Computed values

## reaction Mo(CH2CHCH2)(Cp)* → Mo(CH2CHCH2)* + (Cp)* on Mo(321)
r2SCAN+rVV10//rev-vdW-DF2 results
remark: the same calculation in rev-vdW-DF2 missed its lab check; the barrier may be too low, as DFT didn't follow the whole path; the barrier may be far too high, as the path may not begin at the reactant's lowest pose
activation barrier from the adsorbed reactant: 1.05 eV

## CH3C(C)CO(ads) → CH3CC(ads) + CO(ads) on Ru(0001)
rev-vdW-DF2 results
remark: this method missed its lab check
activation barrier from the adsorbed reactant: 0.82 eV